Simulation summary

| Crystal | Symmetry | System | Theory | PBE0 bandgap (33% HF exchange) [eV] |
|---|---|---|---|---|
| LiAsO2 | Iba2 | share: 33 | PBE0 with 33% exact exchange | 5.80 |